Computed values

We ran r2SCAN on TiNb₅C₅ (C2/m) and found that its interband ε2 (3 eV) is 14 and its interband ε2 (5 eV) is 12.